{"formula": "ZrHfO4", "sg": "Pc, #7", "case": "Hf-site Pt, polar orthorhombic phase, Hf and Zr in alternate (001) planes, charge +1, spin 1/2, about C1 symmetry, nucleus: Pt with 6 O at 1.92 to 2.06 Å, part of the defect, 1.92 Å from the atom with the most spin", "xc": "DFT-HSE06", "remark": "transition-metal guests' couplings missed their lab check; much of the isotropic part may be the PAW potential's error; the orbital term is left out, and may be large", "¹⁹⁵Pt isotropic hyperfine constant [MHz]": -539}